compound  case  method  remark  result
amorphous In-Zn oxide (In:Zn = 1:1)  O atom (of those within 4 Å) whose 1s level changes most at an O vacancy (charge +2)  r²SCAN with a full core hole  such values missed their lab check; a learned potential made the glass; some sites aren't minima in HSE06; some sites include a lasting rearrangement of the glass  mean O K-edge XAS centroid shift over 32 sites, relative to the same atom in the defect-free structure -0.05 eV; shift of the intensity-weighted mean energy of the oxygen K-edge absorption from the same atom's defect-free value, minimum over 32 sites -0.72 eV; defect-induced shift of the O K-edge XAS centroid for the same atom (highest of 32 sites) 0.40 eV; SD (1σ) of the shift in O K-edge XANES centroid energy over 32 sites 0.25 eV; change in centroid energy of an atom's O K-edge absorption on introducing the defect, averaged over the 9 sites with a first coordination shell of 2 In and 2 Zn -0.05 eV; averaged shift in the mean absorption energy of the O K edge relative to the same atom without the defect, 4 sites bonded to 3 In 0.13 eV
amorphous InGaZnO₄  hydroxyl's O at interstitial H (charge +1)  r²SCAN with half a core hole  such values missed their lab check; a learned potential made the glass; some sites aren't minima in HSE06; some sites include a lasting rearrangement of the glass  averaged shift in the mean absorption energy of the O K edge relative to the same atom without the defect, 4 sites bonded to 2 In 1.42 eV; change in centroid energy of an atom's O K-edge absorption on introducing the defect, averaged over the 7 sites with a first coordination shell of 2 In and 1 Ga 1.38 eV; change in centroid energy of an atom's O K-edge absorption on introducing the defect, averaged over the 9 sites with a first coordination shell of 1 In and 1 Ga 1.44 eV
amorphous indium zinc oxide with an atomic In:Zn ratio of 1:3  hydroxyl's O at interstitial H (charge +1)  r²SCAN with a full core hole  such values missed their lab check; a learned potential made the glass; some sites include a lasting rearrangement of the glass  mean O K-edge XAS centroid shift over 31 sites, relative to the same atom in the defect-free structure 0.95 eV; shift of the intensity-weighted mean energy of the oxygen K-edge absorption from the same atom's defect-free value, minimum over 31 sites 0.44 eV; defect-induced shift of the O K-edge XAS centroid for the same atom (highest of 31 sites) 1.37 eV; SD (1σ) of the shift in O K-edge XANES centroid energy over 31 sites 0.25 eV; change in centroid energy of an atom's O K-edge absorption on introducing the defect, averaged over the 6 sites with a first coordination shell of 2 In and 1 Zn 1.10 eV; change in centroid energy of an atom's O K-edge absorption on introducing the defect, averaged over the 4 sites with a first coordination shell of 1 In and 1 Zn 1.03 eV